ωB97M-V//r2SCAN+rVV10 predicts that the reaction Si(nPr)Cl3 → Si(nPr)Cl2* + Cl* (Si(nPr)Cl3 = trichloro(propyl)silane) on amorphous HfO2 with 6.7 OH/nm² (1.19 nm² cell) (remark: r2SCAN+rVV10 missed its lab check on barriers; a lower path may exist; includes a rearrangement of the surface; one patch of a glass that a learned potential made; other bonds change too) has a transition-state energy relative to the adsorbed state of 0.55 eV.